| compound | symmetry | theory | remark | result |
|---|---|---|---|---|
| Li2EuGeSeS3 | Cm, monoclinic | r2SCAN shifted to the HSE06 gap | - | n (λ = 589 nm, E at 4° to a) 2.36; real part of the refractive index for E ∥ b at 589 nm 2.38; refractive index at 589 nm nearly normal to the ab plane 2.44 |
| DyHg3 | P63/mmc, hexagonal | r2SCAN | metallic, and in good metals electrons carry most of the heat | ratio of bulk to shear moduli (K/G) 3.73; longitudinal wave velocity 2.66 km/s; transverse elastic wave velocity vt 1.18 km/s; average sound velocity 1.33 km/s; Debye temperature θD 139 K; κph,min 0.34 W/(m·K) |
| ZnC4N2H4I2 | P21/m, monoclinic | r2SCAN+rVV10 shifted to the HSE06 gap | - | calculated absorption onset relative to the band gap 0.01 eV; absorption threshold for vertical transitions at α = 10 μm⁻¹ 3.36 eV; direct optical absorption coefficient α at λ = 589 nm 0.00 per μm; ideal solar cell efficiency for a 0.5 μm thick absorber with direct absorption only 8.4 % |
| Zr6CI12 | R-3 | r2SCAN+rVV10 | - | principal EFG component Vzz at the Zr site -2.14 ×10²¹ V/m²; η of the EFG at Zr 0.76; modulus of the zirconium nuclear quadrupole coupling e²Qq/h 9.11 MHz; highest ν_NQR(Zr) 2.51 MHz; principal EFG component Vzz at the C site 0.01 ×10²¹ V/m²; η of the EFG at C 0.00 |
| Na3AmI6 | C2, monoclinic | r2SCAN+rVV10 | - | occupation n_6d per Am atom 2.0; occupation n_5f per Am atom 6.4; centroid of the occupied Am 5f PDOS (E_VBM = 0) -0.81 eV; occupation n_5p per I atom 5.4; centroid of the occupied I 5p PDOS (E_VBM = 0) -1.48 eV |
| Hf4In2CP | P-3m1 | r2SCAN | - | Fermi-level DOS including spin-orbit effects 0.37 per eV per atom |
| HgOsBr6 | C2/c, monoclinic | HSE06 | - | calculated VBM–CBM gap 1.8 eV |
| In5S7 | C2/m, monoclinic | r2SCAN | - | shear modulus 22.7 GPa; E-modulus 58.1 GPa; Poisson's ratio 0.28; density ρ 4.83 g cm⁻³; B 34.9 GPa; universal anisotropy index (5G_V/GR + KV/KR − 6) 3.3 |
| AcMg2TaN4 | Pmn21, orthorhombic | r2SCAN shifted to the HSE06 gap | - | absorption threshold for vertical transitions at α = 1 μm⁻¹ 4.13 eV; calculated absorption onset relative to the band gap 1.16 eV; absorption threshold for vertical transitions at α = 10 μm⁻¹ 4.47 eV; direct optical absorption coefficient α at λ = 589 nm 0.00 per μm; ideal solar cell efficiency for a 0.5 μm thick absorber with direct absorption only 0.3 % |
| HfZr2B6 | P6/mmm | r2SCAN | - | unscreened Drude plasma energy 4.60 eV; minimum unscreened ħω_p over polarizations 4.47 eV; energy of the lowest-lying plasmon 21.13 eV; opaque-surface solar absorptance α_sol 45 %; light transmittance τv of a 10 nm layer 21 %; energy width ΔE of the hyperbolic window 0.00 eV |
| Fr2BaZn3F12 | R-3m | r2SCAN | - | modulus of the Zn atomic spin moment with SO coupling 0.22 μB; net spin magnetisation including spin-orbit coupling 1.98 μB per formula unit |
| CaTcF6 | R-3, rhombohedral | r2SCAN shifted to the HSE06 gap | - | n∞ 1.50; ion-clamped dielectric constant 2.24; n at 589 nm 1.51; long-wavelength refractive-index anisotropy 0.008; birefringence (λ = 589 nm) 0.008; νd 57 |